DFT results

compound; system; method; remark; result
elementary step Rh(C2H4)F5* → RhF5* + C2H4* on RhAl(110) with mixed Al/Rh termination; -; RPBE//rev-vdW-DF2; "only an estimate, as no saddle converged; further bonds break past the saddle"; activation energy from the adsorbed reactant 1.27 eV
the reaction RuI* → Ru* + I* on Ru(0001); -; RPBE//rev-vdW-DF2; "a pose with a barely broken bond is lower; an earlier saddle may be higher"; activation energy from the adsorbed reactant 0.06 eV
the reaction N2O* → NO* + N* on Rh(111); -; rev-vdW-DF2; this method missed its lab check; "activation energy from the adsorbed reactant 0.20 eV; transition-state energy relative to the gas-phase reactant -0.40 eV"
the reaction Al(CH3)2Cl* → Al(CH3)Cl* + CH3* on Cu(111); -; optB88-vdW//rev-vdW-DF2; the same calculation in rev-vdW-DF2 missed its lab check; "activation energy from the adsorbed reactant 0.55 eV; transition-state energy relative to the gas-phase reactant -0.54 eV"
decomposition of chemisorbed or physisorbed Al(C2H5)Br2 to surface-bound Al(C2H5)Br and Br on Al/Sc-terminated Al3Sc(111); -; optB88-vdW//rev-vdW-DF2; the same calculation in rev-vdW-DF2 missed its lab check; "activation energy from the adsorbed reactant 0.11 eV; transition-state energy relative to the gas-phase reactant -1.98 eV"
HI_ads → H_ads + I_ads on TiN(100), N/Ti-terminated; -; r2SCAN+rVV10//rev-vdW-DF2; "the same calculation in rev-vdW-DF2 missed its lab check; the saddle is mainly another motion than the bond's breaking"; "activation energy from the adsorbed reactant 0.02 eV; transition-state energy relative to the gas-phase reactant -0.41 eV"
reaction Ir(CH3NC(CH2)NCH3)(CO)2* → Ir(CO)2* + CH3NC(CH2)NCH3* on Si-terminated IrSi(011) (axes b < a < c); -; RPBE//rev-vdW-DF2; -; activation energy from the adsorbed reactant 0.33 eV
CoO(acac)* → CoO* + acac* on Co(0001); acac: acetylacetonate; optB88-vdW//rev-vdW-DF2; "the same calculation in rev-vdW-DF2 missed its lab check; the saddle has no imaginary mode on a rigid slab"; activation energy from the adsorbed reactant 0.90 eV
cyclo[CCCHCHCH](ad) → CHCHCHCC(ad) on PtSi(011) (Si-terminated, axes b < a < c); -; rev-vdW-DF2; this method missed its lab check; activation energy from the adsorbed reactant 2.47 eV
surface reaction CH3CH* → CH3C* + H* on the Si-terminated MnP-type RhSi(011) surface (axes b < a < c); -; RPBE//rev-vdW-DF2; -; activation energy from the adsorbed reactant 1.37 eV
decomposition of chemisorbed or physisorbed CH3N to surface-bound CH3 and N on Co/Si-terminated CoSi(100); -; rev-vdW-DF2; this method missed its lab check; activation energy from the adsorbed reactant 1.57 eV
the reaction SiH3F* → SiH2F* + H* on Si/Ti-terminated Ti5Si3(0001); -; optB88-vdW//rev-vdW-DF2; "the same calculation in rev-vdW-DF2 missed its lab check; the program warned about an electronic state; the saddle has no imaginary mode on a rigid slab; the barrier may be too low, as DFT didn't follow the whole path; it probably has a faster way to split; the saddle is mainly another motion than the bond's breaking"; activation energy from the adsorbed reactant 0.52 eV